DFT results

binary-encounter-Bethe (BEB) theory on Hartree-Fock orbitals with an ωB97M-V threshold gives gaseous GaCl2(OH2) (name: aquadichlorogallium) (remark: not checked against measurements) a maximum total electron-impact ionization cross section of 11.3 Å² and an electron energy at the ionization cross section maximum of 74 eV.
binary-encounter-Bethe (BEB) theory on Hartree-Fock orbitals with an ωB97M-V threshold gives gaseous TaCl(OEt) (name: chloro(ethoxo)tantalum) (remark: not checked against measurements; Hartree-Fock's electronic state may differ from DFT's; a ground state's spin is unsure; spin-contaminated) a maximum total electron-impact ionization cross section of 14.8 Å² and an electron energy at the ionization cross section maximum of 72 eV.
binary-encounter-Bethe (BEB) theory on Hartree-Fock orbitals with an ωB97M-V threshold gives gaseous CuCl(NH2) (name: amidochlorocopper) (remark: not checked against measurements; its ionization threshold is unsure; Hartree-Fock's electronic state may differ from DFT's) a maximum total electron-impact ionization cross section of 8.58 Å² and an electron energy at the ionization cross section maximum of 88 eV.
binary-encounter-Bethe (BEB) theory on Hartree-Fock orbitals with an ωB97M-V threshold gives gaseous Se(SiH3)2 (name: bis(silyl)selenium) (remark: not checked against measurements) a maximum total electron-impact ionization cross section of 12.8 Å² and an electron energy at the ionization cross section maximum of 59 eV.
binary-encounter-Bethe (BEB) theory on Hartree-Fock orbitals with an ωB97M-V threshold predicts that gaseous PhPO3H2 (name: phenylphosphonic acid) (remark: not checked against measurements) has a maximum total electron-impact ionization cross section of 18.7 Å² and an electron energy at the ionization cross section maximum of 84 eV.
binary-encounter-Bethe (BEB) theory on Hartree-Fock orbitals with an ωB97M-V threshold predicts that gaseous RuCl (name: ruthenium monochloride) (remark: not checked against measurements; its ionization threshold is unsure; Hartree-Fock's electronic state may differ from DFT's) has a maximum total electron-impact ionization cross section of 9.70 Å² and an electron energy at the ionization cross section maximum of 68 eV.
binary-encounter-Bethe (BEB) theory on Hartree-Fock orbitals with an ωB97M-V threshold predicts that gaseous B(OiPr) (name: isopropoxoboron) (remark: not checked against measurements) has a maximum total electron-impact ionization cross section of 10.6 Å² and an electron energy at the ionization cross section maximum of 78 eV.
binary-encounter-Bethe (BEB) theory on Hartree-Fock orbitals with an ωB97M-V threshold gives gaseous ZrH (name: zirconium monohydride) (remark: not checked against measurements; Hartree-Fock's electronic state may differ from DFT's; a ground state's spin is unsure) a maximum total electron-impact ionization cross section of 7.34 Å² and an electron energy at the ionization cross section maximum of 46 eV.
binary-encounter-Bethe (BEB) theory on Hartree-Fock orbitals with an ωB97M-V threshold predicts that gaseous RuHCl2 (name: dichlorohydridoruthenium) (remark: not checked against measurements; Hartree-Fock's electronic state may differ from DFT's) has a maximum total electron-impact ionization cross section of 11.1 Å² and an electron energy at the ionization cross section maximum of 73 eV.
binary-encounter-Bethe (BEB) theory on Hartree-Fock orbitals with an ωB97M-V threshold predicts that gaseous SiF3(SMe) (name: trifluoro(methanethiolato)silane) (remark: not checked against measurements) has a maximum total electron-impact ionization cross section of 10.5 Å² and an electron energy at the ionization cross section maximum of 90 eV.
binary-encounter-Bethe (BEB) theory on Hartree-Fock orbitals with an ωB97M-V threshold predicts that gaseous (CF3CO)2O (name: trifluoroacetic anhydride) has a maximum total electron-impact ionization cross section of 13.8 Å².
binary-encounter-Bethe (BEB) theory on Hartree-Fock orbitals with an ωB97M-V threshold gives gaseous Si(OH)(OEt) (name: ethoxo(hydroxo)silicon) (remark: not checked against measurements) a maximum total electron-impact ionization cross section of 11.3 Å² and an electron energy at the ionization cross section maximum of 80 eV.
binary-encounter-Bethe (BEB) theory on Hartree-Fock orbitals with an ωB97M-V threshold predicts that gaseous SnCl4(py) (name: tetrachloro(pyridine)tin) (remark: not checked against measurements) has a maximum total electron-impact ionization cross section of 26.2 Å² and an electron energy at the ionization cross section maximum of 74 eV.
binary-encounter-Bethe (BEB) theory on Hartree-Fock orbitals with an ωB97M-V threshold predicts that gaseous GaMe2(NMe2) (name: (dimethylamido)dimethylgallium) (remark: not checked against measurements) has a maximum total electron-impact ionization cross section of 16.9 Å² and an electron energy at the ionization cross section maximum of 75 eV.
binary-encounter-Bethe (BEB) theory on Hartree-Fock orbitals with an ωB97M-V threshold gives gaseous GeF(NH2)2 (name: diamidofluorogermanium) (remark: not checked against measurements) a maximum total electron-impact ionization cross section of 8.69 Å² and an electron energy at the ionization cross section maximum of 84 eV.
binary-encounter-Bethe (BEB) theory on Hartree-Fock orbitals with an ωB97M-V threshold predicts that gaseous Ru(CO)2(NH3) (name: amminedicarbonylruthenium) (remark: not checked against measurements; Hartree-Fock's electronic state may differ from DFT's) has a maximum total electron-impact ionization cross section of 15.2 Å² and an electron energy at the ionization cross section maximum of 82 eV.
binary-encounter-Bethe (BEB) theory on Hartree-Fock orbitals with an ωB97M-V threshold predicts that gaseous MgI(OH) (name: hydroxoiodomagnesium) (remark: not checked against measurements) has a maximum total electron-impact ionization cross section of 9.84 Å² and an electron energy at the ionization cross section maximum of 58 eV.
binary-encounter-Bethe (BEB) theory on Hartree-Fock orbitals with an ωB97M-V threshold gives gaseous MoOCl(OiPr) (name: chloro(isopropoxo)oxomolybdenum) (remark: not checked against measurements; Hartree-Fock's electronic state may differ from DFT's) a maximum total electron-impact ionization cross section of 17.1 Å² and an electron energy at the ionization cross section maximum of 82 eV.
binary-encounter-Bethe (BEB) theory on Hartree-Fock orbitals with an ωB97M-V threshold gives gaseous pyridazine a maximum total electron-impact ionization cross section of 11.3 Å².
binary-encounter-Bethe (BEB) theory on Hartree-Fock orbitals with an ωB97M-V threshold gives gaseous Sn(OtBu)4 (name: tetrakis(tert-butoxo)tin) (remark: not checked against measurements) a maximum total electron-impact ionization cross section of 50.4 Å² and an electron energy at the ionization cross section maximum of 80 eV.
binary-encounter-Bethe (BEB) theory on Hartree-Fock orbitals with an ωB97M-V threshold gives gaseous RhCp(CO) (name: carbonyl(cyclopentadienyl)rhodium) (remark: not checked against measurements; Hartree-Fock's electronic state may differ from DFT's; a ground state's spin is unsure) a maximum total electron-impact ionization cross section of 18.9 Å² and an electron energy at the ionization cross section maximum of 79 eV.
binary-encounter-Bethe (BEB) theory on Hartree-Fock orbitals with an ωB97M-V threshold predicts that gaseous MnI(CO) (name: carbonyliodomanganese) (remark: not checked against measurements; Hartree-Fock's electronic state may differ from DFT's) has a maximum total electron-impact ionization cross section of 10.9 Å² and an electron energy at the ionization cross section maximum of 67 eV.
binary-encounter-Bethe (BEB) theory on Hartree-Fock orbitals with an ωB97M-V threshold predicts that gaseous AlOBr (name: bromooxoaluminium) (remark: not checked against measurements) has a maximum total electron-impact ionization cross section of 8.28 Å² and an electron energy at the ionization cross section maximum of 69 eV.
binary-encounter-Bethe (BEB) theory on Hartree-Fock orbitals with an ωB97M-V threshold gives gaseous BiO (name: bismuth monoxide) (remark: not checked against measurements) a maximum total electron-impact ionization cross section of 5.78 Å² and an electron energy at the ionization cross section maximum of 62 eV.